Calculated properties

RPBE//rev-vdW-DF2 predicts that the reaction AlH2(N(CH3)3)* → AlH2* + N(CH3)3* on Al-terminated D023-ZrAl3(110) (remark: this method puts whole depositions too far uphill) has a surface reaction energy ΔE, each adsorbate in its own cell of 0.08 eV.